{"compound": "Ni5Zn2B2", "space_group": "Cmce", "method": "DFT (r2SCAN)", "imaginary part of the interband dielectric function at 3 eV": 12, "imaginary part of the interband dielectric function at 5 eV": 10}
{"compound": "V3Sc2Ge4", "space_group": "P21/c", "method": "DFT (r2SCAN)", "Bader volume averaged over Sc sites [Å³]": 11.1, "Bader volume averaged over V sites [Å³]": 11.8, "Bader volume averaged over Ge sites [Å³]": 21.6}
{"compound": "InSiS3", "space_group": "C2/m", "method": "r²SCAN+rVV10", "nearest-neighbour bond length d(Si–S) [Å]": 2.11, "nearest-neighbour bond length d(In–S) [Å]": 2.59}
{"compound": "AuCuYGe2", "space_group": "I-4m2", "method": "DFT (r2SCAN)", "yttrium 4d density of states at the Fermi energy per eV per yttrium atom": 0.36, "copper 3d density of states at the Fermi energy per eV per copper atom": 0.071, "gold 5d density of states at the Fermi energy per eV per gold atom": 0.063, "germanium 4s density of states at the Fermi energy per eV per germanium atom": 0.022, "germanium 4p density of states at the Fermi energy per eV per germanium atom": 0.18}
{"compound": "C16H18N2O", "space_group": "P-1", "method": "r²SCAN+rVV10", "shear modulus [GPa]": 4.9, "tensile modulus [GPa]": 12.7, "Poisson ratio": 0.29, "calculated density [g/cm3]": 1.27, "bulk modulus of elasticity [GPa]": 9.6, "universal anisotropy index A^U": 0.85}
{"compound": "La2C2Te", "space_group": "C2/c", "method": "DFT (r2SCAN)", "imaginary part of the interband dielectric function at 3 eV": 3.8, "imaginary part of the interband dielectric function at 5 eV": 7.0}
{"compound": "Sn3GaPd4Ca2", "space_group": "P-4m2", "method": "DFT (r2SCAN)", "density of states at the Fermi level [per eV per atom]": 0.51}
{"compound": "CuIr2YB", "space_group": "P4/mmm", "method": "DFT (r2SCAN)", "lightness (L*)": 76, "CIE a*": 0.00, "b* coordinate in CIELAB colour space": 1, "chroma in the CIE L*a*b* colour space": 1}